r²SCAN+rVV10 with HSE06 band edges run on ZrO2(110) [P2_1/c] grown on In2Si2O7(110) [C2/m] finished: valence offset (film less substrate) = 0.628 eV, conduction offset (film less substrate) = 1.05 eV
r²SCAN+rVV10 with HSE06 band edges run on SrMg2As2(0001) [P-3m1] grown on GaAs(111)A [F-43m], coincidence cell 3 finished: valence offset (film less substrate) = -0.787 eV, conduction offset (film less substrate) = -0.234 eV
r²SCAN+rVV10 with HSE06 band edges run on Cmcm Sr3Sn2O7(100) on I4/mmm Ba2ZrO4(001) finished: valence offset (film less substrate) = -0.365 eV, conduction offset (film less substrate) = -0.845 eV
r²SCAN+rVV10 with HSE06 band edges run on YSF(10-10) [P6_3/mmc] grown on BaTiO3(110) [P4mm] finished: valence offset (film less substrate) = 1.65 eV, conduction offset (film less substrate) = 1.90 eV
r²SCAN+rVV10 with HSE06 band edges run on MgF2(100) [P4_2/mnm] grown on GaAs(100) [F-43m] finished: valence offset (film less substrate) = -7.11 eV, conduction offset (film less substrate) = 1.21 eV
r²SCAN+rVV10 with HSE06 band edges run on PrOI(001) [P4/nmm] grown on Ge(110) [Fd-3m], coincidence cell 4 (remark: 4f levels left out) finished: valence offset (film less substrate) = -2.36 eV, conduction offset (film less substrate) = 1.29 eV
r²SCAN+rVV10 with HSE06 band edges run on Cu2GeS3(010) [Cc] grown on ZnTe(110) [F-43m] finished: valence offset (film less substrate) = -0.158 eV, conduction offset (film less substrate) = -0.962 eV
r²SCAN+rVV10 with HSE06 band edges run on Cmcm TlI(010) on Cmcm InVO4(112) finished: valence offset (film less substrate) = 2.35 eV, conduction offset (film less substrate) = -0.0484 eV
r²SCAN+rVV10 with HSE06 band edges run on HfO2(001) [P4_2/nmc] grown on IrF3(10-14) [R-3c] finished: valence offset (film less substrate) = -2.00 eV, conduction offset (film less substrate) = 1.08 eV
r²SCAN+rVV10 with HSE06 band edges run on KrF2(112) [I4/mmm] grown on TiPtGe(110) [F-43m] finished: valence offset (film less substrate) = -3.82 eV, conduction offset (film less substrate) = -0.681 eV
r²SCAN+rVV10 with HSE06 band edges run on CrGeTe3(0001) [R-3] grown on InN(0001)A [P6_3mc], coincidence cell 2 finished: valence offset (film less substrate) = 1.47 eV, conduction offset (film less substrate) = 1.44 eV
r²SCAN+rVV10 with HSE06 band edges run on Fm-3m MnSe(100) on P-4m2 CdZnTe2(100) [zincblende (110)] finished: valence offset (film less substrate) = 0.241 eV, conduction offset (film less substrate) = 0.909 eV